Calculations on CaLaY2Te4 (space group P2/m) with r2SCAN+rVV10 yield an avg. Bader charge (Ca) of 1.41 e, an avg. Bader charge (La) of 1.46 e, an avg. Bader charge (Y) of 1.67 e and an avg. Bader charge (Te) of -1.55 e.